Computed values

* PtSe6Br2 (P-1): SG4 calculated E$_{gap}$ 0.91 eV
* Mo$_2$Ti$_2$C$_3$ (I4/mmm): HSE06 calculated E$_{gap}$ 0.00 eV